Simulation summary

rhombohedral BaOsF<sub>6</sub> in R-3, rhombohedral by DFT (r2SCAN) -> net moment 0.25 μB/atom
EuTiO<sub>3</sub>Cl, (100) film, approx. thickness 9 Å, Se instead of the outermost O by HSE12 -> net moment 1.00 μB/atom
orthorhombic Cr<sub>2</sub>Fe in Fmmm, orthorhombic by DFT-PBEsol -> net moment 0.62 μB/atom
Rh2Co, (0001) film, about 13 Å thick ({111} on the underlying cubic axes) by DFT (r2SCAN) -> net moment 0.82 μB/atom
Ba2NiF6 in P-3m1, (10-10) surface, 9.9 Å film by LDA+U -> net moment 0.22 μB/atom
CaMnCl4 in P2/m, sheet, 2 layers by optB86b-vdW+U -> net moment 0.83 μB/atom
Be3Mn4Si3O12Se in P-43n by DFT (r2SCAN) (remark: not the ground state) -> net moment 0.87 μB/atom
rhombohedral NpO<sub>2</sub>F<sub>2</sub> in R-3m, rhombohedral, sheet, layer count 1 by mBEEF -> net moment 0.20 μB/atom
TiVRhGa in F-43m by DFT-PBEsol -> net moment 0.73 μB/atom
Fe3Co3Pt2Ni2 in P4mm, (110) surface, 5.9 Å film by DFT (r2SCAN) -> net moment 1.72 μB/atom
orthorhombic Mn<sub>6</sub>Ga<sub>5</sub>Al in Cmmm, orthorhombic, (010) slab, 5.7 Å thick film by DFT-PBEsol -> net moment 1.42 μB/atom
monoclinic PdCuBr<sub>6</sub> in C2/m, monoclinic, sheet, 2 layers thick by r²SCAN+D3(BJ) -> net moment 0.12 μB/atom